Calculated properties

AlN(10-10) with all Al on-top sites singly occupied by NH2 and all N on-top sites by H, band of the C-H stretch of CH2 bonded to C and N (the highest in wavenumber of 3 such; one mode per cell) at the reacting site after the step N-H* + Hf(NEtMe)4 → N-Hf(NEtMe)3* + HNEtMe, slab model with a cell area of 0.9 nm² | DFT-PBEsol (remark: the product may have lower forms) | harmonic wavenumber: 2939 cm-1
clean Ru(0001), reaction RuO4 → RuO3* + O* at a full inhibitor layer of methanesulfonic acid (bound by MeSO3H → CH3SO3* + ½ H2; 5.7 per nm²), less one molecule per cell,, supercell area 1.57 nm², p_gas = 10 Pa | transition-state theory on rev-vdW-DF2//r2SCAN+rVV10 (remark: not checked against measurements; from a constrained structure, not a true saddle; its electronic state is in doubt; the inhibitors move aside, over an unknown barrier; the product can fall back, so it assumes a further step that takes 1 s; with estimated vibrations) | log10(r_net / s⁻¹) per site at 150 °C, competing reactions neglected: -0.8 | log10(r_net / s⁻¹) per site at 250 °C, competing reactions neglected: -0.6 | log10(r_net / s⁻¹) per site at 350 °C, competing reactions neglected: -0.4
a-InGaZnO4 model prepared by cooling at 3 K/ps, O atom (bonded to 4 In; 3.68 Å from the defect) at interstitial H (charge -1; as H on metal; nearest metals Zn at 1.6 Å, Zn at 1.7 Å, Ga at 2.7 Å, In at 2.9 Å and In at 3.3 Å) | LAK on r2SCAN geometries (remark: such values missed their lab check; a learned potential made the glass; usually not the lowest form at this charge) | C_Q (e²qQ/h) of ¹⁷O: 2.66 MHz
wurtzite AlN with Ga on 16.7% of the cation sites and Gd on 16.7% of the cation sites, stress-free, one quasi-random Al32Ga8Gd8N48 cell | DFT (LDA) (remark: the same calculation in r2SCAN+rVV10 missed its lab check) | thickness-mode electromechanical coupling coefficient kt²: 7.9 %
Pca2_1 HfO2 (001) slab in vacuum (6 cation layers), polar axis [001], 26 Å² surface cell with 1 × (N substituted for O on the P+ surface, H⁺ adsorbed on the P− surface) | HSE06 on r2SCAN+rVV10 geometries (remark: this method missed its lab check; sensitive to the arrangement of H; the k-mesh can miss a band edge) | ionization energy from the bulk VBM at the positive polar surface: 8.20 eV | ionization energy from the bulk VBM at the negative polar surface: 7.56 eV
P at the Σ5 (310)[001] symmetric tilt grain boundary in fcc Rh, interstitial, 1.09 solute atoms per nm² | r2SCAN + Landauer transport (remark: this method missed its lab check on pure metals' clean boundaries; may not be converged) | solute-induced increase in specific grain boundary resistance: -0.022 fΩ m² | resistance-area product: 0.503 fΩ m² | R̄: 54.3 % | Landauer conductance per unit area: 1.080 ×10¹⁵ S/m²
WSi2 (I4/mmm), B trapped at a vacancy of W, B next to 4 Si and 3 W, including the vacancy's formation, B taken from α-rhombohedral B, removed W referred to the pure element | DFT-r2SCAN (remark: not checked against measurements; vacancy energies converge slowly with the cell's size in this crystal) | solution energy without ZPE correction: 5.17 eV
Si2H6(a) → SiH3SiH2(a) + H(a) on CoSi(100)-Co/Si | r2SCAN+rVV10//rev-vdW-DF2 (remark: not checked against measurements; the slab's lower magnetic state isn't used) | reaction energy for separately adsorbed reactants and products: -0.54 eV
an O vacancy near the interface of amorphous HfO2 on amorphous In2O3, 1.3 Å into the amorphous In2O3 from interface 1, total charge +2, reaction: H in the O vacancy + H on a nearby anion → the vacancy + H2 | HISS + transition-state theory with a kT/h prefactor (remark: one path at one site in one model; the reactants have a lower arrangement; not checked against measurements) | log10(k_forward [s⁻¹]), ZPE included, at 125 °C: 6.1 | log10(k_forward [s⁻¹]), ZPE included, at 400 °C: 9.1
gaseous Pt(O2CH), name: (formato)platinum | CCSD(T)//ωB97X-D3(BJ) (remark: not checked against measurements) | adiabatic ionisation energy: 8.45 eV | electron affinity at the fixed neutral geometry: 1.73 eV | adiabatic electron affinity EA_ad (anion undergoes rearrangement): 2.42 eV | vertical electron detachment energy of the rearranged anion: 2.96 eV
aqueous cleavage of the Si-F bond of Si(OSiH3)(OH)2-F (a cluster model of fluorinated SiO2) by acid hydrolysis with H3O⁺, 3 additional explicit H₂O, etchant at 1 mol L⁻¹, alternative pathway (associative) rather than the lowest found | DLPNO-CCSD(T)/CBS//B3LYP-D4 plus ωB97M-V/SMD solvation (remark: this method missed its lab check; probably too high, as the hydronium must stay beside the bond) | effective activation Gibbs energy at 25 °C (maximum rise above the lowest preceding minimum, reactants included): 115.6 kJ mol⁻¹
Si(100)-(2×1):H with H–Si–Si–H dimers, F atom (in C2HF3O2; bonded to C; one of 3 alike) of reacted CF3COOH (inserted into a surface Si-Si bond), adsorbed at a surface density of 0.85 × 10¹⁴ per cm² | PBEsol ΔSCF on r2SCAN+rVV10 geometries (remark: not checked against measurements; other products may be lower) | F 1s binding energy shift relative to F bonded to C in gas-phase CF3COOH: -1.87 eV
amorphous phase of In-Ga-Zn-O with 4:2:3 cation stoichiometry, O atom (bonded to 1 In, 1 Ga and 2 Zn at 1.85 to 2.33 Å), defect-free quenched configuration #3 | LAK on r2SCAN geometries (remark: such values missed their lab check; a learned potential made the glass) | C_Q (e²qQ/h) of ¹⁷O: 1.90 MHz
Ni(Me-amd) adsorbed on Si-terminated NiSi2(111), Me-amd: N,N'-dimethylacetamidinate | rev-vdW-DF2 (remark: this method missed its lab check) | reaction energy to form it from solid nickel and gaseous CH4, NH3 and H2: 2.36 eV
freestanding ZrO2 membrane with (001) faces and 6 cation layers, derived from the antipolar orthorhombic Pbca polymorph, hkl for a 10.1 × 5.3 × 5.1 Å cell, ε_biax = +3%, bare | PBEsol on r2SCAN+rVV10 geometries (remark: not checked against measurements) | surface energy γ (mean of both faces, relative to the equally strained crystal): 1.48 J/m² | E_rel (ref. bulk m-phase, P21/c, at zero strain): 570.2 meV per cation | excess energy of the equally strained parent bulk over the zero-strain bulk monoclinic polymorph (P21/c): 136.2 meV per cation | absolute vacuum-level difference between the two surfaces: 0.00 eV
B substituting for Si at the coincidence interface of Si-terminated CoSi2(111) with two sheets of graphene, interfacial area of 1.10 nm² per solute, 3:7 surface-cell matching, rotated 10.9°, strains of 0.1% and 0.1% applied to the graphene | rev-vdW-DF2 (remark: not checked against measurements; an idealized interface, with no sites tried inside the graphene) | solute segregation energy to the energetically preferred site from a substitutional site in bulk CoSi2 (negative if bound): -0.51 eV
hydroxylated α-cristobalite SiO2(101) with 4.9 single silanols per nm², reaction O-WCl4* + SiH4 → O-WHCl3* + SiH3Cl (ligand swap with a co-reactant; following O-H* + WCl5 → O-WCl4* + HCl; the grafted W is bonded to one O and one OH of the surface), 1.63 nm² simulation cell | RPBE//r2SCAN+rVV10 (remark: not checked against measurements) | forward reaction barrier from the adsorbed state: 0.55 eV | transition state energy with respect to the isolated reactants: 0.67 eV | reverse barrier from the adsorbed products: 0.56 eV | overall activation energy, largest rise from any state to a later one, with desorption included: 0.67 eV
one H substituting for O in amorphous In-Ga-Zn oxide (In:Ga:Zn = 4:1:1), charge state -1, H bonded to Zn (1.64 Å) and In (1.95 Å), closest O 2.35 Å away from H | DFT-r2SCAN (remark: a learned potential made the glass; this method's wavenumbers just missed their lab check) | highest harmonic vibrational frequency of H: 1676 cm-1 | Bader charge of the hydrogen atom: -0.49 e
SrPt2 (Fd-3m), r2SCAN structure | LAK | Fermi velocity averaged over the Fermi surface: 5.23 ×10⁵ m/s
diffusion of the Si self-interstitial along the (111) twin boundary in MnP-type NiSi | RPBE (remark: not checked against measurements) | migration energy along [1-10]: 1.48 eV | E_m (in-plane, ⊥ [1-10]): 1.65 eV
bulk Ge (Fd-3m) containing P_Ge defects at a site fraction of 1.56% (6.8×10²⁰ cm⁻³), regularly spaced neutral dopants, constrained to the pristine r2SCAN cell, no SO coupling, CBM assigned to the L point | TASK on r2SCAN geometries (remark: not checked against measurements) | ΔE_V on doping (host-core aligned): -0.072 eV | remaining spectral weight at the top of the valence band: 99 % | fraction of the valence band edge state on phosphorus: 1.2 % | host-core-aligned shift of the conduction band minimum (CBM) with doping: -0.106 eV | unfolded weight at the conduction band edge E_c: 96 % | P contribution to the conduction band minimum: 2.4 %
hydroxyl-terminated MgO(111) with 13.1 bridging OH groups per square nanometer, surface Mg atom (bonded to 5 O; 1.1 Å below the adsorbate-free surface's top heavy atom; one of 2 alike) beside intact adsorbed SiCl4, adsorbed at a surface density of 1.09 × 10¹⁴ per cm² | r2SCAN+rVV10 (remark: a bond of the surface opens) | minimum bond distance r_min(Mg–O): 1.97 Å | distance from Mg to its farthest bonded O neighbor: 2.08 Å
bare α-Al2O3(0001), Al atom (bonded to 2 C and Cl, and to 3 O of the surface) of intact adsorbed AlMe2Cl, coverage 0.73 per nm² | r2SCAN on r2SCAN+rVV10 geometries | Bader charge on Al in the ground state: 2.45 e | QTAIM charge of Al in the presence of the core hole, including the hole's charge: 2.60 e | core-hole-induced increase in the adsorbate's Bader electron count (overestimates CT): 0.31
SiO2/4H-SiC (polar faces, model 3), C atom (bonded to 1 H at 1.10 Å and 3 Si at 1.86 to 1.87 Å; 0.8 Å into the 4H-SiC from the interface at the C face (000-1) of 4H-SiC) in a stack | HSE06 ΔSCF (remark: atoms' shifts narrowly missed their lab check; one small model of the interface) | C 1s core-level shift with respect to the mean binding energy in the 4H-SiC interior: 0.27 eV